Relaxed structures from a DFT study of the step Si2H6 → SiH3* + SiH3* on bare Mo(110)

They can include metastable forms, forms that only their symmetry keeps from distorting, and reference structures, such as a clean host or a free molecule. Many lattices were held, and may come from another functional. Learned potentials proposed many of the starting structures, and made any amorphous part.

A slab (6 H, 64 Mo and 2 Si atoms), relaxed in r2SCAN+rVV10 with the first 32 atoms held:
72
Lattice="10.8912 0 0 -3.6304 10.2683 0 0 0 20" pbc="T T F"
Mo 0.908 1.284 4.75
Mo 3.63 1.284 4.75
Mo 6.353 1.284 4.75
Mo 9.076 1.284 4.75
Mo 0 3.851 4.75
Mo 2.723 3.851 4.75
Mo 5.446 3.851 4.75
Mo 8.168 3.851 4.75
Mo -0.908 6.418 4.75
Mo 1.815 6.418 4.75
Mo 4.538 6.418 4.75
Mo 7.261 6.418 4.75
Mo -1.815 8.985 4.75
Mo 0.908 8.985 4.75
Mo 3.63 8.985 4.75
Mo 6.353 8.985 4.75
Mo 0 0 6.973
Mo 2.723 0 6.973
Mo 5.446 0 6.973
Mo 8.168 0 6.973
Mo -0.908 2.567 6.973
Mo 1.815 2.567 6.973
Mo 4.538 2.567 6.973
Mo 7.261 2.567 6.973
Mo -1.815 5.134 6.973
Mo 0.908 5.134 6.973
Mo 3.63 5.134 6.973
Mo 6.353 5.134 6.973
Mo -2.723 7.701 6.973
Mo 0 7.701 6.973
Mo 2.723 7.701 6.973
Mo 5.446 7.701 6.973
Mo 0.89 1.266 9.172
Mo 3.624 1.274 9.204
Mo 6.331 1.299 9.182
Mo 9.069 1.289 9.221
Mo 0.007 3.846 9.221
Mo 2.745 3.835 9.182
Mo 5.452 3.86 9.204
Mo 8.186 3.868 9.172
Mo -0.908 6.418 9.206
Mo 1.822 6.413 9.221
Mo 4.549 6.44 9.172
Mo 7.26 6.417 9.21
Mo -1.815 8.985 9.21
Mo 0.897 8.962 9.172
Mo 3.623 8.99 9.222
Mo 6.354 8.984 9.206
Mo 2.725 0.003 11.315
Mo -0.908 2.567 11.335
Mo -1.815 5.136 11.323
Mo 6.351 5.131 11.315
Mo 0.86 5.167 11.336
Mo -2.723 7.701 11.324
Mo -0.002 7.7 11.323
Mo 2.723 7.701 11.336
Mo 5.447 7.703 11.323
Mo 4.585 10.235 11.336
Mo 7.26 10.266 11.323
Mo 1.803 2.558 11.374
Mo 7.273 2.576 11.374
Mo 3.634 5.149 11.374
Mo 1.811 10.254 11.374
Mo 4.538 2.567 11.508
H 7.604 2.107 13.139
H 1.471 3.027 13.139
H 3.082 5.305 13.139
H 2.364 10.098 13.139
Si 5.981 1.547 13.293
Si 3.094 3.588 13.292
H 6.047 1.5 14.775
H 3.027 3.634 14.775

A slab (6 H, 64 Mo and 2 Si atoms), relaxed in rev-vdW-DF2 with the first 32 atoms held:
72
Lattice="10.8912 0 0 -3.6304 10.2683 0 0 0 20" pbc="T T F"
Mo 0.908 1.284 4.75
Mo 3.63 1.284 4.75
Mo 6.353 1.284 4.75
Mo 9.076 1.284 4.75
Mo 0 3.851 4.75
Mo 2.723 3.851 4.75
Mo 5.446 3.851 4.75
Mo 8.168 3.851 4.75
Mo -0.908 6.418 4.75
Mo 1.815 6.418 4.75
Mo 4.538 6.418 4.75
Mo 7.261 6.418 4.75
Mo -1.815 8.985 4.75
Mo 0.908 8.985 4.75
Mo 3.63 8.985 4.75
Mo 6.353 8.985 4.75
Mo 0 0 6.973
Mo 2.723 0 6.973
Mo 5.446 0 6.973
Mo 8.168 0 6.973
Mo -0.908 2.567 6.973
Mo 1.815 2.567 6.973
Mo 4.538 2.567 6.973
Mo 7.261 2.567 6.973
Mo -1.815 5.134 6.973
Mo 0.908 5.134 6.973
Mo 3.63 5.134 6.973
Mo 6.353 5.134 6.973
Mo -2.723 7.701 6.973
Mo 0 7.701 6.973
Mo 2.723 7.701 6.973
Mo 5.446 7.701 6.973
Mo 0.892 1.267 9.168
Mo 3.625 1.276 9.202
Mo 6.331 1.3 9.177
Mo 9.069 1.289 9.217
Mo 0.007 3.845 9.217
Mo 2.745 3.835 9.177
Mo 5.451 3.858 9.202
Mo 8.184 3.867 9.168
Mo -0.909 6.419 9.202
Mo 1.823 6.413 9.216
Mo 4.548 6.438 9.168
Mo 7.26 6.416 9.208
Mo -1.814 8.986 9.208
Mo 0.897 8.964 9.168
Mo 3.623 8.99 9.216
Mo 6.354 8.984 9.202
Mo -0.908 2.567 11.325
Mo -1.815 5.136 11.321
Mo 6.354 5.136 11.31
Mo 0.861 5.167 11.324
Mo -2.723 7.701 11.32
Mo -0.001 7.7 11.321
Mo 2.723 7.701 11.325
Mo 5.447 7.702 11.321
Mo 4.585 10.235 11.324
Mo -0.909 10.267 11.31
Mo 7.26 10.267 11.321
Mo 1.802 2.557 11.365
Mo 7.274 2.577 11.365
Mo 3.636 5.15 11.365
Mo 1.81 10.253 11.365
Mo 4.538 2.567 11.483
H 7.586 2.11 13.148
H 1.489 3.024 13.148
H 3.091 5.289 13.148
H 2.355 10.113 13.148
Si 5.955 1.565 13.3
Si 3.121 3.569 13.3
H 6.001 1.532 14.795
H 3.074 3.602 14.795

A slab (6 H, 64 Mo and 2 Si atoms), relaxed in PBEsol with the first 32 atoms held:
72
Lattice="10.8912 0 0 -3.6304 10.2683 0 0 0 20" pbc="T T F"
Mo 0.908 1.284 4.75
Mo 3.63 1.284 4.75
Mo 6.353 1.284 4.75
Mo 9.076 1.284 4.75
Mo 0 3.851 4.75
Mo 2.723 3.851 4.75
Mo 5.446 3.851 4.75
Mo 8.168 3.851 4.75
Mo -0.908 6.418 4.75
Mo 1.815 6.418 4.75
Mo 4.538 6.418 4.75
Mo 7.261 6.418 4.75
Mo -1.815 8.985 4.75
Mo 0.908 8.985 4.75
Mo 3.63 8.985 4.75
Mo 6.353 8.985 4.75
Mo 0 0 6.973
Mo 2.723 0 6.973
Mo 5.446 0 6.973
Mo 8.168 0 6.973
Mo -0.908 2.567 6.973
Mo 1.815 2.567 6.973
Mo 4.538 2.567 6.973
Mo 7.261 2.567 6.973
Mo -1.815 5.134 6.973
Mo 0.908 5.134 6.973
Mo 3.63 5.134 6.973
Mo 6.353 5.134 6.973
Mo -2.723 7.701 6.973
Mo 0 7.701 6.973
Mo 2.723 7.701 6.973
Mo 5.446 7.701 6.973
Mo 0.887 1.264 9.14
Mo 8.189 3.87 9.14
Mo 4.55 6.444 9.14
Mo 0.896 8.959 9.14
Mo 3.621 1.271 9.173
Mo 6.331 1.299 9.177
Mo 9.063 1.288 9.17
Mo 0.013 3.846 9.17
Mo 2.745 3.835 9.177
Mo 5.455 3.863 9.173
Mo -0.9 6.412 9.189
Mo 1.823 6.407 9.17
Mo 7.262 6.419 9.179
Mo -1.816 8.983 9.179
Mo 3.622 8.995 9.17
Mo 6.345 8.99 9.189
Mo 2.726 0.004 11.275
Mo 1.779 2.492 11.3
Mo -0.908 2.567 11.289
Mo 7.297 2.642 11.3
Mo 6.35 5.13 11.275
Mo 3.689 5.193 11.3
Mo 9.065 5.153 11.257
Mo -2.723 7.701 11.28
Mo -0.022 7.705 11.257
Mo 2.723 7.701 11.29
Mo 5.468 7.697 11.257
Mo -3.619 10.249 11.257
Mo 1.757 10.21 11.3
Mo 8.156 0.009 11.35
Mo 4.538 2.567 11.446
Mo 0.92 5.125 11.35
H 8.57 1.753 12.416
H 0.507 3.381 12.417
H 2.427 6.097 12.417
H 3.019 9.306 12.417
Si 6.041 1.505 13.129
Si 3.035 3.63 13.129
H 6.381 1.264 14.573
H 2.695 3.87 14.573
